DFT results

* Si₀.₅Ge₀.₅(100)(2×1) with two F per dimer (one on each atom), etch step (*GeF)(*Si)2SiF + HF(g) → (*Si)2SiF2 + *GeHF (HF breaking the Si-Ge dimer bond), initial d(Si–F) = 1.60 Å, d(Si–Si) = 2.35 and 2.36 Å, d(Si–Ge) = 2.47 Å at the reacting Si, 2.47 Å bond cleaved, 1.22 nm² supercell: transition-state theory on HSE06-D3(BJ)//r2SCAN+rVV10 (remark: r2SCAN+rVV10 missed its lab check on barriers; one random arrangement of the alloy) log10 of the elementary-step rate per free surface site in s⁻¹ from the gas at p = 1 Torr and T = 25 °C -13.6, log10 of the elementary-step rate per free surface site in s⁻¹ from the gas at p = 1 Torr and T = 250 °C -6.5, log10 of the elementary-step rate per free surface site in s⁻¹ from the gas at p = 1 Torr and T = 600 °C -2.6, log10 of the rate constant in s⁻¹ for reaction from the adsorbed state at 25 °C -9.0, log10 of the rate constant in s⁻¹ for reaction from the adsorbed state at 250 °C 0.4, log10 of the rate constant in s⁻¹ for reaction from the adsorbed state at 600 °C 5.4
* gas-phase reaction AlCl3(thf) → AlCl3 + THF, thf: tetrahydrofuran: a collision-limit estimate on r2SCAN-D4//PBE0-D3(BJ) (remark: not checked against measurements) log₁₀ of the upper-bound high-pressure-limit rate coefficient in s⁻¹ at 200 °C 1.5, log₁₀ of the upper-bound high-pressure-limit rate coefficient in s⁻¹ at 300 °C 4.4, log₁₀ of the upper-bound high-pressure-limit rate coefficient in s⁻¹ at 400 °C 6.5
* bare Si(100), with buckled dimers (p(2×2)), C atom (bonded to H and 2 C) of intact adsorbed acetylacetone (enol), coverage 0.85 per nm²: HSE06 ΔSCF on r2SCAN+rVV10 geometries (remark: not checked against measurements; at best metastable, as a reacted form is lower) C 1s core-level shift (CLS) referenced to the C with H and 2 C as bonded neighbors in an isolated Hacac molecule -1.15 eV
* monoclinic hafnia (P2₁/c), substitutional Rh impurity at the Hf site, spin state with total moment 0 μB for defect charge -3 and 1 μB for defect charge -4, metastable form of the defect at charge -3: HISS + one-dimensional multiphonon theory with HSE06 coupling (remark: a lower electronic state was found; one charge is never the lowest (negative U); the repulsion is overstated; depends on where the coupling is taken; such values missed their lab check badly, and real capture can be far faster) σn (direct multiphonon, 300 K, q = -3) 2.9e-22 cm²
* amorphous Ga-Zn-O with Ga:Zn = 1:5, O atom (bonded to 1 Ga and 3 Zn; 3.68 Å from the defect) at interstitial H (charge -1; as a hydroxyl; nearest metals Zn at 2.5 Å, Zn at 2.6 Å, Zn at 2.7 Å, Zn at 3.0 Å and Zn at 3.0 Å): r2SCAN (remark: not checked against measurements; a learned potential made the glass; it may ionize in a larger cell; metals trap two of the electrons, and in HSE06 such forms are almost never as stable as charge +1; without the cell's charged background, about 0.2 eV higher per unit of positive charge; with the core hole its sign may differ) initial-state O 1s core-level binding energy shift relative to the O average in the defect-free film 0.24 eV, initial-state O 1s core-level shift (CLS) from the same atom's binding energy in the pristine structure -0.14 eV
* Mo(cyclo[C(CHCH3)CHCHCHCHCH])(PhEt) adsorbed on Mo(110) precovered with 4.6 CN per nm², 1.75 nm² cell, PhEt: ethylbenzene: rev-vdW-DF2 (remark: this method missed its lab check on clean surfaces; it binds differently on the clean surface) change in adsorption energy relative to the clean surface (positive = weaker binding) 3.23 eV
* amorphous InGaZnO₄ generated with a cooling rate of 3 K/ps, Zn atom (neighbours O at 2.01, 2.02, 2.36 and 2.50 Å; H at 1.53 Å; nearest metal Ga at 2.80 Å; 1.53 Å from the defect) at an O vacancy holding two H (charge 0; as two H on metals; the missing O was bonded to 2 In and 1 Ga; nearest metals Ga at 1.9 Å, In at 2.0 Å, In at 2.5 Å, Zn at 3.1 Å and Ga at 3.4 Å): r2SCAN (remark: such values missed their lab check; a learned potential made the glass) ⁶⁷Zn quadrupolar coupling constant C_Q -40.4 MHz, asymmetry parameter of the nuclear quadrupole interaction 0.50
* 3C-SiC (F-43m), interstitial Na, charge +1, no free-carrier scattering, 1e20 defects/cm³: r2SCAN + T-matrix and Boltzmann transport (remark: this method missed its lab check on dopants that give free carriers; the defect's scattering is probably a little low; may not be converged in the phonon mesh) κL reduction at 300 K 45 %, thermal resistivity increment ΔW (300 K) 1.6 m K/kW
* alpha-quartz silicon dioxide, substitutional Sn impurity at the Si site, most stable geometry for each charge state: r2SCAN (remark: not checked against measurements) relaxation volume in charge state 0 13.4 Å^3, dE_f/dε for biaxial strain in the (001) plane, tension positive, q = 0 -53 meV/%, dE_f/dε for uniaxial stress ∥ [100] (ε > 0 in tension, q = 0, min. over orientations) -39 meV/%, maximum ∂E_form/∂ε over orientations, uniaxial tension along [100] with lateral relaxation, charge state 0 12 meV/%
* anatase TiO₂ supercell of 8 formula units with 2 Ti replaced by Al and 1 O vacancy, lowest arrangement found, (001) film at 0% biaxial strain, space group P-1: HSE06 on r2SCAN+rVV10 geometries (remark: not checked against measurements; the anatase cell is partly reconstructed) theoretical band gap 4.42 eV
* hexagonal ruthenium metal (P6₃/mmc), cobalt on a ruthenium site at an I1-type (0001) stacking fault: r2SCAN (remark: not checked against measurements; the reference site may not be converged) segregation energy at the site closest to the fault plane (negative = bound) -0.081 eV
* thermal ALD of Rh on Rh(111) from Rh(C2H4)2(acac), then Al(CH3)3, doses: 10 Pa for 2 s then 100 Pa for 10 s, with 5 s purges, acac: acetylacetonate: a mean-field microkinetic model on RPBE//rev-vdW-DF2 (worse than guessing on published processes) (remark: this model missed its lab check; the model has no sink for the precursor's carbon, so any that stays limits growth; saturation is unsure, as dense layers rebuild the surface; no growth of Rh, with solid RhAl favoured; that may be false, as this functional puts deposition too far uphill; the co-reactant alone keeps depositing its own metal) net per-cycle Rh growth at 400 °C 0.00 atoms/nm²